{"compound": "non-crystalline Zr0.77Ni0.09P0.08Ta0.06", "method": "DFT-r2SCAN", "remark": "a learned potential made the glass; this method failed its lab check", "total thermal conductivity κ at 300 K [W/(m K)]": 5.10, "electronic thermal conductivity κe at T = 300 K [W/(m K)]": 4.57, "lattice thermal conductivity κL at 300 K [W/(m K)]": 0.54}
{"compound": "glassy Zr0.62N0.38", "method": "DFT-r2SCAN", "remark": "a learned potential made the glass; some cells are partly ordered; this method failed its lab check", "total thermal conductivity κ at 300 K [W/(m K)]": 3.26, "electronic thermal conductivity κe at T = 300 K [W/(m K)]": 2.65, "lattice thermal conductivity κL at 300 K [W/(m K)]": 0.61}
{"compound": "non-crystalline Ti0.39Zr0.32W0.29", "method": "DFT-r2SCAN", "remark": "a learned potential made the glass; some cells are partly ordered; this method failed its lab check", "total thermal conductivity κ at 300 K [W/(m K)]": 5.50, "electronic thermal conductivity κe at T = 300 K [W/(m K)]": 4.95, "lattice thermal conductivity κL at 300 K [W/(m K)]": 0.56}
{"compound": "non-crystalline W0.67Ni0.33", "method": "DFT-r2SCAN", "remark": "a learned potential made the glass; some cells are partly ordered; this method failed its lab check", "total thermal conductivity κ at 300 K [W/(m K)]": 5.84, "electronic thermal conductivity κe at T = 300 K [W/(m K)]": 5.29, "lattice thermal conductivity κL at 300 K [W/(m K)]": 0.56}